Calculations on an In atom (neighbours O at 2.02, 2.16, 2.20 and 2.38 Å; nearest metal In at 3.11 Å; 2.03 Å from the defect) with the most spin in its sphere at an O vacancy (charge +1; the missing O was bonded to 3 In and 1 Zn; nearest metals In at 1.6 Å, In at 2.0 Å, In at 2.8 Å, Zn at 2.8 Å and Zn at 3.3 Å) in underdense amorphous InGaZnO4 of density 5.24 g/cm³ with r2SCAN meta-GGA (remark: a learned potential made the glass; this form is never the stable one in HSE06) yield a spin-up minus spin-down s-electron count in the atomic PAW sphere of 0.062 electrons, a l = 1 projected spin population in the atom's PAW augmentation sphere of 0.059 electrons and a d component of the site-projected spin magnetisation (PAW sphere) of 0.008 electrons.
With HSE06 hybrid DFT, we obtain for a N–H defect pair (N_{O}–H_{i}) in quartz (silicon(IV) oxide) (space group P3221) (charge -1, spin 1/2, about C1 symmetry, nucleus: O with 2 Si at 1.59 to 1.66 Å, 2.58 Å from the atom with the most spin) (remark: this charge is never the stable one) a local p-channel spin population (PAW-sphere projection) of 0.024 electrons.